First-principles data

We ran HSE on the (111) face of Tl<sub>2</sub>ReCl<sub>6</sub> (Fm-3m) (11.2 Å slab) (remark: not the ground state) and found that its electron affinity (EA) is 4.11 eV.